Calculations on interstitial Si in Pd9GaSn2 (I4mm) with r²SCAN yield a volume that one added Si atom takes up of 27.0 Å³ and a change of the cell's net moment with one Si atom added of 0.00 μB.
Calculations on interstitial Si in WCo7 (P-6m2) with r²SCAN (remark: with one W atom pushed out of its site) yield a volume that one added Si atom takes up of 23.0 Å³.
Calculations on interstitial Si in ScRhAl5 (P4/mmm) with r²SCAN (remark: with one Al atom pushed out of its site) yield a volume that one added Si atom takes up of 2.6 Å³.
Calculations on a Si self-interstitial in CoMn3Si4 (R3, #146) with r²SCAN yield a volume that one added Si atom takes up of 15.6 Å³ and a change of the cell's net moment with one Si atom added of -4.4 μB.